compound; case; method; remark; result
otherwise H-passivated (110) surface of Si; "band of the bend of SiH bonded to Si (mixed with the bend of SiH bonded to three Si; one mode per cell) at the reacting site after the step SiH3* → SiH* + H2(g) (at two bonded surface atoms (Si-SiH3 and Si-H)), cell area 1.3 nm²"; GGA-PBEsol; "not checked against measurements; the product may have lower forms"; infrared intensity (per cell, field normal to the surface) 0.0 km/mol
a-SiO2 with 4.1 surface OH sites per nm²; "band of the Si-C stretch of CH3 bonded to Si (mixed with the motion of the slab's own bonds; one mode per cell) at the reacting site after the step O-H* + SiMe3Cl → O-SiMe3* + HCl, cell area 1.5 nm²"; GGA-PBEsol; "not checked against measurements; one small patch, and a learned potential made the glass; the product may have lower forms; less sure, as it couples to atoms that were held; rough, from few k-points"; infrared intensity (per cell, summed over both in-plane directions) 8.4 km/mol